Relaxed structures from a DFT study of these cases:
- a 2-atom Mn cluster on monolayer MoTe2
- a single Mn adatom on monolayer MoTe2
- a 3-atom Mn cluster on monolayer MoTe2
- a 4-atom Mn cluster on monolayer MoTe2
- a 5-atom Mn cluster on monolayer MoTe2
- a 6-atom Mn cluster on monolayer MoTe2

They can include metastable forms and reference structures, such as a clean host or a free molecule. Learned potentials proposed many of the starting structures, and made any amorphous part.

A slab (Mn3Mo16Te32, net moment 3 μB), relaxed in PBEsol:
51
Lattice="13.9651 0 0 6.9826 12.0942 0 0 0 21.7983" pbc="T T F"
Te 10.473 3.912 1.83
Te 6.914 10.105 1.819
Te 14.031 10.103 1.82
Te 1.729 1.017 1.871
Te 5.253 1.016 1.87
Te 8.723 0.992 1.878
Te 12.223 0.995 1.88
Te 3.491 4.031 1.878
Te 6.997 4.046 1.905
Te 13.951 4.048 1.905
Te 5.248 7.072 1.9
Te 15.701 7.072 1.903
Te 17.456 10.06 1.893
Te 8.694 6.992 2.075
Te 12.252 6.989 2.081
Te 10.475 10.101 2.05
Mn 10.471 8.015 3.598
Mo 3.492 0.126 3.707
Mo 5.258 3.024 3.678
Mo 8.721 2.981 3.698
Mo 12.228 2.985 3.7
Mo 15.689 3.026 3.679
Mo 17.458 6.064 3.668
Mo 15.704 9.098 3.716
Mo 19.209 9.097 3.715
Mo 6.975 12.073 3.685
Mo 13.972 12.072 3.685
Mo 17.455 12.08 3.682
Mo 10.468 5.652 3.838
Mo 6.881 6.009 3.772
Mo 14.069 6.007 3.775
Mo 8.441 9.259 3.794
Mo 12.509 9.255 3.798
Te 8.712 0.954 5.487
Te 12.235 0.955 5.486
Te 1.705 1.061 5.497
Te 5.277 1.061 5.498
Te 3.492 4.031 5.462
Te 6.974 3.982 5.526
Te 13.973 3.982 5.53
Te 5.136 7.074 5.524
Te 15.817 7.074 5.525
Mn 10.475 8.091 5.473
Te 17.457 10.092 5.509
Te 10.473 3.622 5.669
Te 6.847 10.18 5.66
Te 14.101 10.181 5.662
Te 10.469 10.45 5.699
Te 8.29 7.079 5.874
Te 12.666 7.091 5.876
Mn 10.482 5.96 6.403

A slab (Mn3Mo16Te32, net moment 3 μB), relaxed in rev-vdW-DF2:
51
Lattice="14.1524 0 0 7.0762 12.2564 0 0 0 22.0907" pbc="T T F"
Te 1.758 1.03 1.918
Te 5.319 1.031 1.918
Te 8.838 1.004 1.919
Te 12.391 1.004 1.918
Te 10.614 3.957 1.863
Te 3.538 4.086 1.924
Te 7.011 10.238 1.862
Te 14.217 10.238 1.863
Te 17.691 10.194 1.934
Te 7.087 4.105 1.953
Te 14.141 4.104 1.952
Te 5.319 7.163 1.95
Te 15.909 7.163 1.951
Te 8.809 7.086 2.118
Te 12.42 7.088 2.113
Te 10.615 10.236 2.094
Mn 10.616 8.118 3.646
Mo 8.836 3.021 3.745
Mo 12.392 3.021 3.744
Mo 5.328 3.066 3.732
Mo 15.901 3.066 3.732
Mo 17.691 6.144 3.722
Mo 7.071 12.232 3.733
Mo 14.158 12.233 3.734
Mo 17.691 12.241 3.726
Mo 3.539 0.121 3.764
Mo 6.98 6.094 3.831
Mo 14.245 6.094 3.83
Mo 15.916 9.222 3.764
Mo 19.466 9.221 3.763
Mo 8.558 9.373 3.841
Mo 12.671 9.373 3.843
Mo 10.617 5.734 3.866
Te 8.83 0.967 5.537
Te 12.399 0.967 5.536
Te 3.537 4.085 5.522
Mn 10.611 8.201 5.528
Te 1.728 1.074 5.554
Te 5.348 1.075 5.555
Te 7.07 4.037 5.583
Te 14.159 4.037 5.582
Te 5.203 7.17 5.58
Te 16.023 7.169 5.579
Te 17.691 10.229 5.562
Te 10.614 3.678 5.713
Te 6.944 10.315 5.71
Te 14.286 10.316 5.711
Te 10.62 10.58 5.772
Te 8.399 7.193 5.966
Te 12.825 7.194 5.961
Mn 10.612 6.041 6.444

A slab (Mn4Mo16Te32), relaxed in r2SCAN+rVV10:
52
Lattice="14.1584 0 0 7.0792 12.2615 0 0 0 22.1" pbc="T T F"
Te 5.314 0.966 1.932
Te 15.882 7.184 1.932
Te 1.78 1.014 1.998
Te 8.836 1.012 1.998
Te 12.382 1.018 2.003
Te 7.084 4.093 2.004
Te 10.623 4.09 1.989
Te 14.157 4.1 1.997
Te 5.317 7.154 2.004
Te 8.87 7.165 1.984
Te 12.398 7.153 2.028
Te 7.084 10.22 1.989
Te 10.623 10.226 2.028
Te 14.17 10.225 2.03
Te 17.683 10.211 1.999
Te 3.554 4.095 2.051
Mo 3.581 0.036 3.807
Mo 7.05 0.022 3.811
Mo 5.367 2.903 3.759
Mo 15.866 3.03 3.791
Mo 8.878 3.05 3.782
Mo 12.38 3.066 3.79
Mo 10.609 6.122 3.803
Mo 14.211 6.148 3.807
Mo 7.135 6.163 3.787
Mo 17.587 6.262 3.758
Mo 8.837 9.192 3.803
Mo 12.399 9.202 3.812
Mo 15.932 9.16 3.81
Mo 19.47 9.229 3.782
Mo 7.075 12.253 3.79
Mo 17.68 12.252 3.793
Te 3.58 4.111 5.458
Te 7.088 4.073 5.548
Te 5.302 7.168 5.548
Te 1.764 0.986 5.603
Te 8.853 1.019 5.594
Te 12.375 1.015 5.58
Te 10.616 4.078 5.594
Te 14.124 4.1 5.603
Te 8.858 7.158 5.619
Te 12.392 7.152 5.585
Te 7.069 10.22 5.594
Te 10.62 10.221 5.585
Te 14.171 10.225 5.597
Te 17.698 10.223 5.593
Te 5.302 1.017 5.683
Te 15.921 7.149 5.683
Mn 1.811 3.088 7.435
Mn 5.771 5.374 7.783
Mn 4.472 3.008 7.93
Mn 17.231 5.432 7.933

A slab (Mn4Mo16Te32, net moment 2 μB), relaxed in r2SCAN+rVV10:
52
Lattice="14.1584 0 0 7.0792 12.2615 0 0 0 22.1" pbc="T T F"
Te 1.781 0.991 1.956
Te 5.299 0.99 1.954
Te 8.847 1.031 1.994
Te 12.387 1.029 1.994
Te 3.544 4.094 2.011
Te 7.069 4.104 2.021
Te 10.618 4.099 1.988
Te 14.169 4.101 2.021
Te 5.306 7.157 2.019
Te 8.86 7.155 1.996
Te 12.378 7.156 1.995
Te 15.931 7.156 2.017
Te 7.08 10.214 2.006
Te 10.621 10.204 2.008
Te 14.161 10.216 2.014
Te 17.698 10.233 1.966
Mo 0.013 0.014 3.781
Mo 7.063 0.018 3.782
Mo 1.78 2.979 3.766
Mo 5.305 2.976 3.766
Mo 8.876 3.067 3.791
Mo 12.359 3.066 3.791
Mo 10.62 6.126 3.806
Mo 7.103 6.177 3.804
Mo 14.134 6.18 3.804
Mo 17.694 6.154 3.804
Mo 8.852 9.184 3.802
Mo 12.386 9.18 3.805
Mo 15.969 9.226 3.792
Mo 19.428 9.232 3.789
Mo 10.619 12.254 3.791
Mo 17.695 12.251 3.787
Te 7.061 4.076 5.534
Te 14.178 4.075 5.531
Te 1.773 1 5.608
Te 5.304 1 5.612
Te 8.848 1.018 5.58
Te 12.387 1.018 5.577
Te 3.542 4.003 5.642
Te 10.617 4.084 5.604
Te 5.321 7.196 5.603
Te 8.862 7.157 5.616
Te 12.376 7.156 5.619
Te 15.916 7.19 5.607
Te 7.076 10.239 5.575
Te 10.619 10.218 5.594
Te 14.163 10.24 5.576
Te 17.698 10.247 5.616
Mn 17.7 6.189 7.374
Mn 15.482 4.876 7.947
Mn 5.802 4.955 7.945
Mn 3.583 3.643 8.374

A slab (Mn4Mo16Te32, net moment 8 μB), relaxed in r2SCAN+rVV10:
52
Lattice="14.1584 0 0 7.0792 12.2615 0 0 0 22.1" pbc="T T F"
Te 7.022 4.131 1.927
Te 17.707 10.146 1.926
Te 1.767 1.013 2.009
Te 5.296 1.032 1.978
Te 12.408 1.033 1.999
Te 3.541 4.081 2.027
Te 10.638 4.098 2.001
Te 14.17 4.094 1.998
Te 5.304 7.149 1.993
Te 8.837 7.147 2.014
Te 12.379 7.154 2.01
Te 15.923 7.157 2.027
Te 7.069 10.21 2.014
Te 10.622 10.22 2.016
Te 14.16 10.202 1.978
Te 8.89 1.046 2.056
Mo 3.547 0.008 3.802
Mo 5.352 3.062 3.799
Mo 12.423 3.084 3.806
Mo 15.916 3.058 3.807
Mo 8.753 3.256 3.761
Mo 3.552 6.138 3.805
Mo 7.047 6.12 3.798
Mo 10.612 6.139 3.802
Mo 14.145 6.124 3.807
Mo 8.845 9.194 3.801
Mo 12.399 9.198 3.802
Mo 15.947 9.235 3.798
Mo 19.442 9.174 3.798
Mo 17.817 12.084 3.76
Mo 14.081 12.217 3.759
Mo 7.082 12.252 3.802
Te 8.908 1.054 5.328
Te 1.767 1.011 5.598
Te 5.311 1.03 5.614
Te 12.401 1.026 5.601
Te 3.542 4.081 5.58
Te 10.629 4.095 5.601
Te 14.173 4.096 5.616
Te 5.307 7.151 5.607
Te 8.834 7.155 5.59
Te 12.378 7.156 5.598
Te 15.924 7.158 5.58
Te 7.074 10.204 5.589
Te 10.615 10.216 5.591
Te 14.167 10.216 5.614
Te 7.034 4.125 5.667
Te 17.709 10.162 5.666
Mn 7.448 0.215 7.5
Mn 8.857 2.693 7.546
Mn 10.296 0.198 7.554
Mn 8.828 1.021 9.586

A slab (Mn4Mo16Te32, net moment 20 μB), relaxed in r2SCAN+rVV10:
52
Lattice="14.1584 0 0 7.0792 12.2615 0 0 0 22.1" pbc="T T F"
Te 1.776 1.014 1.975
Te 5.311 1.023 2.007
Te 8.844 1.01 1.977
Te 12.387 1.021 1.988
Te 3.536 4.085 1.997
Te 7.084 4.085 1.999
Te 10.623 4.098 1.98
Te 14.155 4.097 1.975
Te 5.31 7.158 1.998
Te 8.848 7.152 1.999
Te 12.389 7.15 2.027
Te 15.93 7.153 2.008
Te 7.09 10.216 1.982
Te 10.617 10.22 2.027
Te 14.162 10.221 2.027
Te 17.687 10.219 1.978
Mo 3.526 0.02 3.805
Mo 7.094 0.017 3.807
Mo 8.893 3.032 3.767
Mo 15.883 3.039 3.767
Mo 5.308 3.066 3.789
Mo 12.391 3.078 3.774
Mo 3.541 6.13 3.79
Mo 7.082 6.135 3.789
Mo 10.605 6.115 3.804
Mo 14.169 6.109 3.805
Mo 8.829 9.192 3.804
Mo 12.389 9.197 3.816
Mo 15.949 9.201 3.807
Mo 19.46 9.248 3.768
Mo 7.091 12.258 3.775
Mo 17.683 12.253 3.777
Te 1.745 1.02 5.596
Te 5.309 1.034 5.618
Te 8.873 1.015 5.601
Te 12.389 1.022 5.56
Te 3.503 4.067 5.582
Te 7.119 4.066 5.578
Te 10.635 4.068 5.59
Te 14.144 4.067 5.596
Te 8.84 7.148 5.625
Te 12.388 7.142 5.596
Te 15.938 7.147 5.617
Te 5.31 7.195 5.583
Te 7.071 10.241 5.59
Te 10.609 10.223 5.596
Te 14.166 10.222 5.601
Te 17.704 10.242 5.601
Mn 5.313 3.486 7.689
Mn 3.914 5.912 7.699
Mn 6.713 5.913 7.695
Mn 5.311 5.092 9.841

A slab (Mn4Mo16Te32, net moment 2 μB), relaxed in r2SCAN+rVV10:
52
Lattice="14.1584 0 0 7.0792 12.2615 0 0 0 22.1" pbc="T T F"
Te 5.312 0.944 1.912
Te 8.925 7.193 1.921
Te 15.857 7.199 1.898
Te 1.783 1.014 2.017
Te 8.825 1.016 1.999
Te 12.374 1.018 2.01
Te 7.049 4.1 2.047
Te 10.616 4.094 1.991
Te 14.162 4.102 2.011
Te 5.309 7.124 2.037
Te 12.408 7.151 2.028
Te 7.084 10.211 1.981
Te 10.631 10.227 2.023
Te 14.173 10.229 2.041
Te 17.677 10.208 1.995
Te 3.562 4.099 2.076
Mo 3.599 0.019 3.813
Mo 7.039 0.03 3.82
Mo 5.333 2.825 3.785
Mo 8.881 3.046 3.783
Mo 15.874 3.038 3.808
Mo 12.375 3.072 3.793
Mo 10.609 6.142 3.798
Mo 7.261 6.236 3.768
Mo 14.219 6.164 3.81
Mo 17.497 6.278 3.768
Mo 15.936 9.147 3.814
Mo 8.851 9.182 3.794
Mo 12.398 9.198 3.812
Mo 19.467 9.24 3.775
Mo 7.068 12.238 3.788
Mo 17.666 12.247 3.795
Te 3.595 4.13 5.423
Te 7.066 4.1 5.496
Te 5.311 7.146 5.483
Te 1.756 0.959 5.582
Te 8.849 1.026 5.599
Te 12.369 1.011 5.573
Te 10.608 4.088 5.59
Te 14.109 4.105 5.606
Te 12.394 7.15 5.585
Te 7.072 10.205 5.588
Te 10.62 10.209 5.586
Te 14.174 10.223 5.59
Te 17.701 10.22 5.594
Te 5.298 0.972 5.726
Te 8.903 7.186 5.659
Te 15.898 7.167 5.726
Mn 1.787 3.011 7.39
Mn 5.682 5.407 7.668
Mn 4.452 3.034 7.967
Mn 17.174 5.298 7.973

A slab (Mn4Mo16Te32, net moment 2 μB), relaxed in r2SCAN+rVV10:
52
Lattice="14.1584 0 0 7.0792 12.2615 0 0 0 22.1" pbc="T T F"
Te 1.762 1.023 1.998
Te 5.314 1.025 2.019
Te 8.843 1.024 2.021
Te 12.398 1.024 1.995
Te 3.541 4.085 2.009
Te 7.08 4.103 1.965
Te 10.618 4.084 2.01
Te 14.159 4.074 2.005
Te 12.399 7.125 1.963
Te 15.919 7.123 1.96
Te 5.309 7.161 1.991
Te 8.849 7.161 1.993
Te 7.079 10.225 1.989
Te 10.62 10.23 2.018
Te 14.158 10.226 2.01
Te 17.695 10.231 2.021
Mo 3.519 0.038 3.805
Mo 7.077 0.018 3.808
Mo 10.644 0.044 3.805
Mo 1.766 3.052 3.802
Mo 5.351 3.099 3.79
Mo 8.807 3.098 3.79
Mo 12.394 3.051 3.802
Mo 7.078 6.123 3.785
Mo 10.629 6.146 3.783
Mo 14.161 6.121 3.792
Mo 17.688 6.148 3.782
Mo 12.389 9.126 3.766
Mo 15.924 9.119 3.766
Mo 5.339 9.193 3.793
Mo 8.82 9.195 3.793
Mo 7.078 12.255 3.804
Te 10.633 10.205 5.54
Te 17.683 10.207 5.534
Te 1.756 1.025 5.611
Te 12.404 1.027 5.614
Te 5.295 1.065 5.605
Te 8.863 1.062 5.605
Te 3.545 4.108 5.573
Te 7.079 4.118 5.614
Te 10.614 4.106 5.573
Te 14.159 4.086 5.593
Te 5.312 7.148 5.58
Te 8.846 7.147 5.579
Te 12.392 7.135 5.601
Te 15.926 7.134 5.604
Te 7.079 10.215 5.605
Te 14.157 10.129 5.652
Mn 7.077 0.054 7.346
Mn 16.367 11.045 7.939
Mn 11.919 11.097 7.943
Mn 14.13 9.779 8.384

A slab (Mn4Mo16Te32, net moment 8 μB), relaxed in r2SCAN+rVV10:
52
Lattice="14.1584 0 0 7.0792 12.2615 0 0 0 22.1" pbc="T T F"
Te 7.019 4.131 1.925
Te 17.706 10.145 1.926
Te 1.768 1.013 2.011
Te 5.298 1.031 1.979
Te 12.41 1.033 2.004
Te 3.537 4.078 2.027
Te 10.64 4.1 2.003
Te 14.172 4.095 1.991
Te 5.303 7.149 1.995
Te 8.836 7.15 2.01
Te 12.38 7.156 2.011
Te 15.919 7.155 2.027
Te 7.071 10.208 2.011
Te 10.623 10.22 2.019
Te 14.161 10.203 1.979
Te 8.888 1.044 2.057
Mo 3.548 0.011 3.804
Mo 5.352 3.062 3.797
Mo 12.435 3.092 3.805
Mo 15.909 3.058 3.807
Mo 8.75 3.253 3.757
Mo 3.551 6.138 3.803
Mo 7.051 6.121 3.797
Mo 10.61 6.146 3.802
Mo 14.143 6.118 3.807
Mo 8.842 9.192 3.802
Mo 12.402 9.198 3.804
Mo 15.946 9.234 3.797
Mo 19.445 9.176 3.797
Mo 17.81 12.082 3.758
Mo 7.088 12.246 3.803
Mo 14.084 12.218 3.763
Te 8.909 1.057 5.335
Te 1.767 1.012 5.599
Te 5.311 1.033 5.617
Te 12.4 1.025 5.594
Te 3.54 4.08 5.578
Te 10.627 4.096 5.593
Te 14.176 4.097 5.624
Te 5.307 7.151 5.603
Te 8.832 7.155 5.593
Te 12.379 7.155 5.599
Te 15.922 7.156 5.578
Te 7.074 10.202 5.593
Te 10.615 10.216 5.592
Te 14.169 10.213 5.617
Te 7.033 4.127 5.663
Te 17.709 10.157 5.664
Mn 7.433 0.203 7.486
Mn 10.303 0.193 7.556
Mn 8.861 2.692 7.562
Mn 8.811 0.992 9.589

A slab (Mn4Mo16Te32, net moment 2 μB), relaxed in r2SCAN+rVV10:
52
Lattice="14.1584 0 0 7.0792 12.2615 0 0 0 22.1" pbc="T T F"
Te 10.607 3.999 1.829
Te 15.948 7.228 1.825
Te 14.263 10.265 1.774
Te 1.753 0.978 1.87
Te 5.305 0.988 1.883
Te 8.859 1.03 1.883
Te 3.493 4.127 1.921
Te 7.09 4.085 1.879
Te 14.103 4.071 1.914
Te 5.325 7.193 1.862
Te 7.044 10.256 1.875
Te 12.388 1.083 1.999
Te 10.59 10.172 1.996
Te 17.687 10.217 2.005
Te 8.837 7.218 2.071
Te 12.412 7.11 2.463
Mo 5.321 3.055 3.646
Mo 3.516 0.009 3.69
Mo 10.585 0.05 3.734
Mo 8.845 3.039 3.71
Mo 15.864 2.992 3.663
Mo 6.974 6.099 3.701
Mo 17.697 6.266 3.662
Mo 5.37 9.193 3.736
Mo 12.623 9.587 3.725
Mo 7.087 12.242 3.732
Mo 14.204 12.249 3.677
Mo 12.3 3.147 3.823
Mo 10.31 5.706 3.811
Mo 14.541 6.005 3.755
Mo 15.845 9.193 3.758
Mo 8.664 9.374 3.822
Mn 10.823 7.997 4.516
Mn 12.383 5.75 5.305
Te 5.311 1.041 5.442
Te 3.526 4.111 5.378
Te 1.784 1.014 5.508
Te 8.812 1.021 5.518
Te 12.388 1.025 5.519
Te 7.02 4.05 5.483
Te 5.256 7.153 5.525
Mn 13.381 7.888 5.544
Te 17.694 10.225 5.481
Te 14.283 3.989 5.615
Te 8.541 7.226 5.583
Te 6.965 10.316 5.646
Te 10.638 10.323 5.62
Te 16.04 7.174 5.65
Te 14.277 10.387 5.697
Te 10.478 3.869 5.808
Mn 10.624 6.508 6.935
Te 12.922 6.78 7.951

A slab (Mn4Mo16Te32, net moment 2 μB), relaxed in r2SCAN+rVV10:
52
Lattice="14.1584 0 0 7.0792 12.2615 0 0 0 22.1" pbc="T T F"
Te 7.121 3.968 1.643
Te 12.559 7.105 1.644
Te 5.447 1.071 1.659
Te 3.586 4.093 1.828
Te 14.18 4.066 1.848
Te 15.972 7.194 1.823
Te 5.311 7.309 1.809
Te 17.683 10.299 1.843
Te 1.701 0.951 1.883
Te 8.866 1.035 1.94
Te 12.373 1.006 1.88
Te 10.625 4.094 1.898
Te 14.128 10.273 1.96
Te 8.927 7.117 2.353
Te 7.23 10.116 2.376
Te 10.676 10.22 2.574
Mo 6.859 5.793 3.507
Mo 3.785 0.485 3.594
Mo 1.804 3.045 3.598
Mo 5.407 3.027 3.58
Mo 14.226 6.132 3.628
Mo 3.599 6.181 3.568
Mo 10.63 0.018 3.746
Mo 7.021 0.155 3.741
Mo 12.391 3.047 3.669
Mo 8.765 3.089 3.714
Mo 11.141 6.088 3.699
Mo 12.687 8.751 3.749
Mo 15.981 9.228 3.655
Mo 13.989 0.136 3.834
Mo 19.259 9.341 3.769
Mo 7.681 8.28 4.451
Mn 9.071 10.752 4.641
Mn 8.948 5.916 4.769
Mn 11.837 10.877 4.922
Mn 10.407 8.385 5.176
Te 3.596 4.118 5.334
Te 14.238 4.063 5.409
Te 16.027 7.141 5.412
Te 1.828 1.061 5.505
Te 8.837 1.073 5.52
Te 10.653 4.077 5.532
Te 5.369 7.171 5.464
Te 14.247 10.202 5.535
Te 12.29 1.154 5.607
Te 7.062 4.091 5.585
Te 17.572 10.276 5.596
Te 5.357 1.165 5.664
Te 12.634 7.004 5.792
Te 6.73 10.445 5.849
Te 8.693 7.35 6.844
Te 10.486 10.299 7.006

A slab (Mn4Mo16Te32, net moment 0.2 μB), relaxed in PBEsol:
52
Lattice="13.9651 0 0 6.9826 12.0942 0 0 0 21.7983" pbc="T T F"
Te 1.749 0.993 1.945
Te 5.24 0.983 1.887
Te 12.205 1.003 1.907
Te 6.994 4.038 1.907
Te 10.481 4.027 1.927
Te 13.957 4.037 1.934
Te 5.256 7.073 1.882
Te 8.744 7.059 1.938
Te 15.689 7.068 1.91
Te 6.983 10.081 1.92
Te 17.443 10.073 1.946
Te 8.709 0.999 1.951
Te 3.474 4.021 2.001
Te 12.236 7.056 1.964
Te 10.485 10.091 1.963
Te 13.978 10.091 1.968
Mo 10.483 0.006 3.74
Mo 13.925 0.003 3.721
Mo 5.308 2.936 3.713
Mo 8.736 3.03 3.727
Mo 12.222 2.993 3.73
Mo 10.482 6.028 3.747
Mo 6.97 6.068 3.717
Mo 17.465 6.161 3.702
Mo 5.246 9.062 3.723
Mo 8.717 9.08 3.742
Mo 3.535 0.039 3.76
Mo 6.941 0.025 3.765
Mo 15.615 2.977 3.758
Mo 14.004 6.042 3.763
Mo 15.713 9.043 3.761
Mo 12.236 9.078 3.76
Te 3.524 4.058 5.397
Te 8.735 1.011 5.542
Te 6.989 4.038 5.535
Te 10.478 4.01 5.542
Te 8.725 7.053 5.538
Te 12.222 7.057 5.549
Te 6.965 10.085 5.538
Te 10.476 10.078 5.544
Te 17.467 10.084 5.539
Te 1.727 0.932 5.577
Te 5.21 1.047 5.64
Te 12.216 1.004 5.562
Te 13.899 4.049 5.612
Te 15.739 7.02 5.611
Te 5.248 7.069 5.562
Te 13.978 10.088 5.564
Mn 1.77 2.998 7.119
Mn 5.401 5.115 7.548
Mn 16.797 5.123 7.798
Mn 4.197 2.989 7.862

A slab (Mn4Mo16Te32), relaxed in rev-vdW-DF2:
52
Lattice="14.1524 0 0 7.0762 12.2564 0 0 0 22.0907" pbc="T T F"
Te 5.309 0.999 1.948
Te 5.323 7.168 1.946
Te 1.771 1.008 1.99
Te 8.831 1.017 1.988
Te 12.368 1.016 1.95
Te 3.527 4.076 2.026
Te 7.083 4.093 1.961
Te 10.619 4.084 1.975
Te 14.144 4.093 1.984
Te 8.862 7.155 1.983
Te 12.397 7.151 2.004
Te 15.907 7.158 1.962
Te 7.079 10.216 1.971
Te 10.624 10.221 2.001
Te 14.163 10.217 2.002
Te 17.677 10.217 1.979
Mo 3.571 0.022 3.809
Mo 7.052 0.011 3.806
Mo 10.62 0.007 3.789
Mo 14.11 0.009 3.775
Mo 5.359 2.996 3.77
Mo 12.38 3.027 3.781
Mo 15.852 3.031 3.802
Mo 8.85 3.069 3.778
Mo 7.08 6.148 3.775
Mo 10.62 6.119 3.8
Mo 14.182 6.132 3.812
Mo 17.693 6.208 3.76
Mo 8.844 9.195 3.796
Mo 12.397 9.197 3.807
Mo 15.93 9.175 3.803
Mo 19.454 9.203 3.773
Te 3.563 4.099 5.512
Te 1.748 0.969 5.624
Te 8.848 1.025 5.598
Te 12.375 1.016 5.62
Te 7.076 4.092 5.591
Te 10.615 4.067 5.598
Te 14.098 4.09 5.644
Te 8.847 7.149 5.603
Te 5.318 7.168 5.595
Te 12.386 7.154 5.61
Te 7.06 10.221 5.591
Te 10.621 10.212 5.607
Te 14.165 10.218 5.617
Te 17.695 10.224 5.603
Te 5.296 1.042 5.665
Te 15.949 7.117 5.656
Mn 1.753 3.016 7.32
Mn 5.41 5.261 7.709
Mn 16.936 5.266 7.931
Mn 4.154 3.149 8.185

A slab (Mn4Mo16Te32, net moment 8 μB), relaxed in PBEsol:
52
Lattice="13.9651 0 0 6.9826 12.0942 0 0 0 21.7983" pbc="T T F"
Te 5.213 1.01 1.9
Te 12.259 1.02 1.872
Te 6.947 4.058 1.871
Te 10.504 4.06 1.873
Te 5.248 7.061 1.949
Te 17.462 10.033 1.87
Te 10.477 10.081 1.947
Te 13.955 10.057 1.899
Te 1.754 0.991 1.963
Te 8.725 1.006 1.988
Te 3.499 4.022 1.97
Te 13.95 4.023 1.98
Te 8.73 7.053 1.954
Te 12.209 7.07 1.963
Te 15.707 7.066 1.97
Te 6.982 10.081 1.954
Mo 13.937 0.007 3.749
Mo 5.297 2.994 3.746
Mo 12.145 2.98 3.747
Mo 8.724 3.237 3.682
Mo 6.988 6.023 3.743
Mo 10.465 6.02 3.749
Mo 15.716 9.138 3.746
Mo 19.183 9.087 3.743
Mo 13.805 12.002 3.724
Mo 17.64 11.983 3.681
Mo 1.747 3.003 3.76
Mo 3.509 6.057 3.752
Mo 13.948 6.058 3.76
Mo 8.736 9.075 3.754
Mo 12.22 9.105 3.755
Mo 10.504 12.078 3.755
Te 8.766 1.028 5.112
Te 1.746 0.984 5.55
Te 3.504 4.028 5.535
Te 13.941 4.018 5.533
Te 5.255 7.065 5.546
Te 12.199 7.068 5.55
Te 15.714 7.068 5.535
Te 12.215 1.012 5.63
Te 6.965 4.032 5.623
Te 10.475 4.026 5.63
Te 8.726 7.056 5.555
Te 6.982 10.077 5.554
Te 10.471 10.077 5.579
Te 17.448 10.064 5.623
Te 5.223 1.038 5.654
Te 13.984 10.052 5.653
Mn 7.364 0.22 7.038
Mn 9.983 0.198 7.224
Mn 8.652 2.502 7.22
Mn 8.441 0.847 9.005

A slab (Mn4Mo16Te32, net moment 8 μB), relaxed in rev-vdW-DF2:
52
Lattice="14.1524 0 0 7.0762 12.2564 0 0 0 22.0907" pbc="T T F"
Te 5.279 1.027 1.943
Te 12.418 1.032 1.932
Te 7.047 4.111 1.929
Te 10.643 4.111 1.929
Te 14.144 10.186 1.943
Te 17.698 10.177 1.931
Te 1.772 1.01 2.002
Te 8.843 1.02 2.014
Te 3.544 4.079 2.014
Te 14.143 4.08 2.019
Te 5.314 7.154 1.993
Te 8.846 7.15 1.994
Te 12.376 7.158 2.001
Te 15.919 7.157 2.014
Te 7.076 10.214 1.995
Te 10.615 10.214 1.991
Mo 8.845 3.238 3.735
Mo 17.839 12.169 3.739
Mo 14.133 0.002 3.798
Mo 1.769 3.046 3.811
Mo 5.359 3.037 3.797
Mo 12.325 3.031 3.799
Mo 3.554 6.137 3.806
Mo 7.081 6.113 3.793
Mo 10.607 6.111 3.796
Mo 14.137 6.137 3.811
Mo 8.849 9.195 3.803
Mo 12.386 9.213 3.799
Mo 19.449 9.205 3.794
Mo 15.924 9.25 3.797
Mo 10.634 12.248 3.8
Mo 14.014 12.176 3.758
Te 8.862 1.034 5.245
Te 1.769 1 5.609
Te 3.55 4.08 5.597
Te 14.136 4.076 5.598
Te 5.323 7.158 5.607
Te 8.844 7.151 5.612
Te 12.365 7.16 5.608
Te 15.923 7.162 5.597
Te 7.077 10.212 5.614
Te 10.612 10.212 5.625
Te 5.301 1.038 5.683
Te 12.381 1.026 5.674
Te 7.068 4.084 5.667
Te 10.616 4.082 5.672
Te 14.164 10.199 5.683
Te 17.684 10.205 5.67
Mn 7.471 0.223 7.284
Mn 10.168 0.219 7.37
Mn 8.815 2.561 7.385
Mn 8.735 0.932 9.248

A slab (Mn5Mo16Te32, net moment 3 μB), relaxed in r2SCAN+rVV10:
53
Lattice="14.1584 0 0 7.0792 12.2615 0 0 0 22.1" pbc="T T F"
Te 3.479 4.123 1.911
Te 14.165 10.176 1.926
Te 1.754 1.041 1.99
Te 5.319 1.042 2.01
Te 8.886 1.03 2.017
Te 12.397 1.027 2.004
Te 10.635 4.088 2.022
Te 14.15 4.087 2.018
Te 5.299 7.138 1.991
Te 8.846 7.148 1.985
Te 12.378 7.155 2.013
Te 15.936 7.157 2.027
Te 7.074 10.218 2.014
Te 10.612 10.215 1.957
Te 17.699 10.213 1.997
Te 7.103 4.047 2.078
Mo 14.212 12.152 3.734
Mo 14.152 0.013 3.801
Mo 1.8 3.098 3.796
Mo 12.401 3.05 3.822
Mo 5.135 3.165 3.761
Mo 3.547 6.087 3.802
Mo 10.596 6.146 3.805
Mo 14.151 6.133 3.804
Mo 7.076 6.181 3.79
Mo 8.868 9.191 3.784
Mo 12.393 9.236 3.772
Mo 15.908 9.224 3.795
Mo 19.448 9.173 3.792
Mo 10.577 12.23 3.755
Mo 17.741 12.239 3.804
Mo 8.952 3.045 3.852
Te 5.343 1.024 5.447
Te 8.845 0.905 5.598
Te 1.793 1.033 5.581
Te 12.401 1.005 5.621
Te 7.015 4.096 5.571
Te 10.701 4.144 5.639
Te 14.18 4.093 5.598
Te 5.302 7.153 5.604
Te 8.836 7.173 5.604
Te 12.386 7.194 5.572
Te 15.933 7.164 5.578
Te 7.078 10.203 5.571
Te 10.622 10.235 5.592
Te 14.133 10.216 5.621
Te 17.708 10.194 5.603
Te 3.501 4.093 5.688
Mn 8.818 3.097 7.315
Mn 3.713 1.558 7.833
Mn 6.191 2.572 7.961
Mn 12.821 12.049 7.959
Mn 8.201 0.801 8.407
